Q: What does HSE06 give for C9H3F5O2 (space group P-1)?
A: The calculated band gap is 3.6 eV.

Q: What does r2SCAN give for SnAl2Ta5 (space group Fmmm)?
A: The interband ε2 (3 eV) is 18 and the interband ε2 (5 eV) is 10.

Task: estimate the r2SCAN result for ZnBa3Sb2O9 (space group P-3m1).
Answer: nearest neighbours (Sb–O) 1.95 Å, nearest neighbours (Zn–O) 2.12 Å and nearest neighbours (Ba–O) 2.86 Å

Q: What does r2SCAN+rVV10 give for ScAuSrTe3 (space group Cmcm)?
A: The hole mass (along a) is 0.15 m_e, the hole mass (along c) is 0.69 m_e and the hole mass (along b) is 1.6 m_e.

Q: What does r2SCAN+rVV10 give for Ce2AsBr2 (space group P-3m1)?
A: The nearest neighbours (Ce–As) is 2.97 Å and the nearest neighbours (Ce–Br) is 3.05 Å.

Task: estimate the r2SCAN + SOC result for CrLiRb2Cl6 (space group P-3m1).
Answer: orbital moments (spins along [110], Cr) -0.017 μB and orbital moments (spins along [1 −1 0], Cr) -0.017 μB

Task: estimate the r2SCAN result for PdCr2C (space group R3m).
Answer: energy of formation 0.0 eV per atom

Task: estimate the r2SCAN result for TbMgSn (space group I4/mmm) (remark: metallic, and in good metals electrons carry most of the heat).
Answer: bulk over shear modulus 1.45, longitudinal sound speed 4.27 km/s, transverse sound speed 2.56 km/s, mean sound speed 2.83 km/s, Debye temperature 286 K and minimum lattice thermal conductivity 0.60 W/(m K)